Computed values

Compound & Functional & Result \\
\hline
BaTiF$_{6}$(10$\bar{1}$0) with a MoSi$_{2}$(001) overlayer & r2SCAN+rVV10 & shortest interatomic distance across the interface 1.77 Å; interface dipole Δ 0.0957 eV \\
Ca$_{2}$Ge(001) with a Pb(100) overlayer & r2SCAN+rVV10 & shortest interatomic distance across the interface 2.79 Å; interface dipole Δ 1.12 eV \\
TlInS$_{2}$(10$\bar{1}$2) with a Pt(110) overlayer, lattice match 2 & r2SCAN+rVV10 & shortest interatomic distance across the interface 2.30 Å; interface dipole Δ 0.889 eV \\
TaVO$_{5}$(100) with an Au(100) overlayer & r2SCAN+rVV10 & shortest interatomic distance across the interface 2.36 Å; interface dipole Δ -0.651 eV \\
Fd-3m Y2Ti2O7(110) on F-43m InAs(110) & r2SCAN+rVV10 & shortest interatomic distance across the interface 2.20 Å \\
PtS(101) with an In(001) overlayer & r2SCAN+rVV10 & shortest interatomic distance across the interface 2.66 Å; interface dipole Δ -1.19 eV \\
P63/mmc Ti3SiC2(0001) on F-43m AlAs(111)A & r2SCAN+rVV10 & shortest interatomic distance across the interface 2.54 Å; interface dipole Δ 1.00 eV \\
CuGaS$_{2}$(101) with a Ti(0001) overlayer & r2SCAN+rVV10 & shortest interatomic distance across the interface 2.36 Å; interface dipole Δ -0.137 eV \\
Ca$_{2}$GeO$_{4}$(100) with a NbB$_{2}$(11$\bar{2}$0) overlayer & r2SCAN+rVV10 & shortest interatomic distance across the interface 2.29 Å; interface dipole Δ 3.30 eV \\
SnS$_{2}$(0001) with a V(111) overlayer & r2SCAN+rVV10 & shortest interatomic distance across the interface 2.29 Å; interface dipole Δ -1.63 eV \\
Si(111) with a LuTaO$_{4}$(010) overlayer & r2SCAN+rVV10 & shortest interatomic distance across the interface 1.71 Å \\
MgO(100) with an Y$_{2}$BiO$_{2}$(103) overlayer & r2SCAN+rVV10 & shortest interatomic distance across the interface 2.05 Å; interface dipole Δ 0.913 eV \\
Ga$_{2}$AsP(100) [zincblende (110)] with a BaPd(010) overlayer, lattice match 2 & r2SCAN+rVV10 & shortest interatomic distance across the interface 2.45 Å; interface dipole Δ -2.31 eV \\
ZnSe(110) with a MoSi$_{2}$(110) overlayer & r2SCAN+rVV10 & shortest interatomic distance across the interface 2.49 Å; interface dipole Δ -0.622 eV \\
Ba$_{2}$Bi$_{2}$O$_{5}$(100) with an Al(111) overlayer & r2SCAN+rVV10 & shortest interatomic distance across the interface 1.83 Å; interface dipole Δ 0.917 eV \\
CuAlSe$_{2}$(110) with an Al(110) overlayer & r2SCAN+rVV10 & shortest interatomic distance across the interface 2.42 Å; interface dipole Δ -0.969 eV \\
triclinic HfZrO$_{4}$(101) [baddeleyite (-101)] with an Al(111) overlayer & r2SCAN+rVV10 & shortest interatomic distance across the interface 1.80 Å; interface dipole Δ 0.867 eV \\
InSiTe$_{3}$(0001) with a Mo$_{2}$C(101) overlayer & r2SCAN+rVV10 & shortest interatomic distance across the interface 2.46 Å; interface dipole Δ -0.600 eV \\
Pm-3n Nb3Ge(110) on Pca21 ZrO2(110), fit 2 & r2SCAN+rVV10 & shortest interatomic distance across the interface 2.11 Å; interface dipole Δ 1.03 eV \\
SrZn$_{2}$As$_{2}$(10$\bar{1}$1) with an Ag(100) overlayer & r2SCAN+rVV10 & shortest interatomic distance across the interface 2.57 Å; interface dipole Δ 0.888 eV \\
RbSmO$_{2}$(10$\bar{1}$4) with a ThTe(110) overlayer & r2SCAN+rVV10 & shortest interatomic distance across the interface 2.24 Å; interface dipole Δ 2.49 eV \\
cubic C(100) with a MgSc$_{2}$S$_{4}$(100) overlayer, lattice match 3 & r2SCAN+rVV10 & shortest interatomic distance across the interface 1.77 Å \\
SrAgP(10$\bar{1}$0) with a TiN(100) overlayer & r2SCAN+rVV10 & shortest interatomic distance across the interface 2.23 Å; interface dipole Δ -0.444 eV \\
InP(100) with a Fe$_{3}$O$_{4}$(100) overlayer, lattice match 2 & r2SCAN+rVV10 & shortest interatomic distance across the interface 2.19 Å; interface dipole Δ -0.365 eV \\
Bi$_{2}$Te$_{2}$S(0001) with an Ag(111) overlayer & r2SCAN+rVV10 & shortest interatomic distance across the interface 2.81 Å; interface dipole Δ 0.336 eV \\
YCuO$_{2}$(10$\bar{1}$0) with a Zr$_{5}$Te$_{6}$(10$\bar{1}$0) overlayer & r2SCAN+rVV10 & shortest interatomic distance across the interface 1.97 Å; interface dipole Δ 1.08 eV \\
SrBi$_{2}$O$_{4}$(100) with a Pt(111) overlayer & r2SCAN+rVV10 & shortest interatomic distance across the interface 2.11 Å; interface dipole Δ 2.27 eV \\
Bi$_{2}$Se$_{3}$(0001) with a SrNb$_{4}$O$_{6}$(001) overlayer & r2SCAN+rVV10 & shortest interatomic distance across the interface 3.06 Å; interface dipole Δ -2.99 eV \\
Sc$_{2}$Si$_{2}$O$_{7}$(110) with an Ir(110) overlayer & r2SCAN+rVV10 & shortest interatomic distance across the interface 2.11 Å; interface dipole Δ 0.551 eV \\
ScNbO$_{4}$(010) with a V$_{3}$Sn(100) overlayer & r2SCAN+rVV10 & shortest interatomic distance across the interface 1.88 Å; interface dipole Δ 0.00684 eV \\
La$_{2}$Zr$_{2}$O$_{7}$(110) with a Li(110) overlayer & r2SCAN+rVV10 & shortest interatomic distance across the interface 1.80 Å; interface dipole Δ 1.18 eV \\
BaAgP(0001) with a ZrC(100) overlayer & r2SCAN+rVV10 & shortest interatomic distance across the interface 3.06 Å; interface dipole Δ 2.22 eV \\